H2F3⁻ attack in water that cleaves the Si–O bond of Si(OH)3-OGe(OH)3 (a molecular model of SiGe oxide), plus 3 explicit H2O, etchant conc. 1 M, proceeding associatively by PBE0-D3(BJ)/SMD//B3LYP-D4 (remark: this method missed its lab check) => Gibbs free energy of the reactant complex relative to the separated reactants at 25 °C -8.2 kJ mol⁻¹, Gibbs free energy of the first transition state (Si-F bond formation) relative to the separated reactants at 25 °C 39.9 kJ mol⁻¹, Gibbs energy change from the separated reactants to the first intermediate (adduct) at 25 °C 22.8 kJ mol⁻¹, second-intermediate free energy referenced to the free reactants (adduct, 25 °C) 20.0 kJ mol⁻¹, ΔG_PC relative to isolated reactants (T = 25 °C) -13.5 kJ mol⁻¹
Si-Si bond cleavage in SiH(SiH3)2-SiH3 (a cluster model of silicon) by HF in aqueous solution, with 2 extra water molecules treated explicitly, 1 mol L⁻¹ etchant, direct pathway involving no adduct by r2SCAN-D4/SMD//B3LYP-D4 (remark: this method missed its lab check) => Gibbs free energy of the reactant complex relative to the separated reactants at 25 °C 31.2 kJ mol⁻¹, ΔG_TS vs. isolated reactants (Si–F formation + Si–Si scission + 3 H transfers, T = 25 °C) 132.6 kJ mol⁻¹, ΔG_PC relative to isolated reactants (T = 25 °C) -23.7 kJ mol⁻¹
water attack on cluster-modeled ScN (ScCl2(H2O)-NHSc(OH)2(H2O)) with Sc-N bond rupture in aqueous solution, hydrolysis pathway, in pure water, 3 extra water molecules treated explicitly by r2SCAN-D4/SMD//B3LYP-D4 (remark: this method missed its lab check; includes the metal's uptake of water; the metal may hold too few waters; forms with a further bridge, which can be much lower, were left out) => Gibbs free energy of the reactant complex relative to the separated reactants at 25 °C -98.2 kJ mol⁻¹, Gibbs free energy of the TS relative to separated reactants, Sc-N cleavage with H transfer, at 25 °C -45.4 kJ mol⁻¹, ΔG_PC relative to isolated reactants (T = 25 °C) -154.2 kJ mol⁻¹
aqueous cleavage of the Si-O bond of Si(OSiH3)2(CH3)-OSiH3 (a cluster model of a low-k organosilicate) by water (helped by acetic acid), plus 3 explicit H2O, etchant conc. 1 M, proceeding associatively by ωB97M-V/SMD//B3LYP-D4 (remark: this method missed its lab check) => Gibbs free energy of the reactant complex relative to the separated reactants at 25 °C 22.7 kJ mol⁻¹, ΔG_IM relative to the sum of the isolated reactants (adduct intermediate, T = 25 °C) 74.2 kJ mol⁻¹, Gibbs free energy of TS2 (Si–O bond cleavage with 2 H transfers) relative to the separated reactants at 25 °C 97.0 kJ mol⁻¹, ΔG_PC relative to isolated reactants (T = 25 °C) 30.2 kJ mol⁻¹
cleavage of the In–O bond by aqueous H2PO4⁻ in the In(OH)2(H2O)-OIn(OH)2(H2O) cluster model of In2O3, plus 3 explicit H2O, etchant conc. 1 M, route beginning with attachment of the incoming group to the metal by ωB97M-V/C-PCM//B3LYP-D4 (remark: this method missed its lab check; includes the metal's uptake of water; the metal may hold too few waters; forms with a further bridge, which can be much lower, were left out) => Gibbs free energy of the reactant complex relative to the separated reactants at 25 °C -80.1 kJ mol⁻¹, relative Gibbs energy of TS1 (In-O bond forming and H transfer, 25 °C, separated reactants taken as zero) -85.0 kJ mol⁻¹, Gibbs energy with respect to the infinitely separated reactants of the intermediate with the bond intact and a new group other than water coordinated to the metal at 25 °C -130.2 kJ mol⁻¹, Gibbs energy at 25 °C of the second transition state, where the indium–oxygen bond breaks, referenced to infinitely separated reactants -87.2 kJ mol⁻¹, ΔG_PC relative to isolated reactants (T = 25 °C) -95.6 kJ mol⁻¹
Sn-O bond-breaking step in wet etching of a tin-oxo resist by aqueous H3PO4 (cluster model Sn(CH3)2(OH)-OSn(OH)2CH3), plus 3 explicit H2O, etchant conc. 1 M, route beginning with attachment of the incoming group to the metal by ωB97M-V/SMD//B3LYP-D4 (remark: this method missed its lab check; includes the metal's uptake of water; the metal may hold too few waters; forms with a further bridge, which can be much lower, were left out) => Gibbs free energy of the reactant complex relative to the separated reactants at 25 °C -36.6 kJ mol⁻¹, Gibbs energy of the first transition state relative to the separated reactants (Sn-O forms and Sn-O breaks, 25 °C) -21.3 kJ/mol, Gibbs energy with respect to the infinitely separated reactants of the intermediate with the bond intact and a new group other than water coordinated to the metal at 25 °C -48.1 kJ mol⁻¹, ΔG_PC relative to isolated reactants (T = 25 °C) -39.2 kJ mol⁻¹
Ge–O bond cleavage in GeH(SiH3)2-OH (a cluster model of SiGe) by H2O2 in aqueous solution with the reagent's O–O bond left intact, with 3 extra water molecules treated explicitly, 1 mol L⁻¹ etchant, direct pathway involving no adduct by LC-ωPBE-D3(BJ)/SMD//B3LYP-D4 (remark: this method missed its lab check) => Gibbs free energy of the reactant complex relative to the separated reactants at 25 °C 25.2 kJ mol⁻¹, free-energy barrier from the separated reactants for forming one Ge–O bond and cleaving another Ge–O bond with 4 hydrogen transfers at 25 °C 86.8 kJ mol⁻¹, ΔG_PC relative to isolated reactants (T = 25 °C) 21.3 kJ mol⁻¹
F⁻-mediated splitting of GeH2(SiH3)-SiH3 (SiGe model cluster) at its Ge–Si bond under aqueous conditions, with 2 extra water molecules treated explicitly, 1 mol L⁻¹ etchant, direct pathway involving no adduct by ωB97M-V/C-PCM//B3LYP-D4 (remark: this method missed its lab check) => Gibbs free energy of the reactant complex relative to the separated reactants at 25 °C 42.0 kJ mol⁻¹, Gibbs energy of the first transition state relative to the separated reactants (Ge-F forms, Ge-O forms and Ge-Si breaks, 25 °C) 151.1 kJ/mol, Gibbs free energy of the intermediate (bond cleaved, new group on the central atom) relative to the separated reactants at 25 °C 139.4 kJ mol⁻¹, free energy of the hydrogen-transfer transition state TS2 with respect to the isolated reactants at 25 °C 149.4 kJ mol⁻¹, ΔG_PC relative to isolated reactants (T = 25 °C) 42.5 kJ mol⁻¹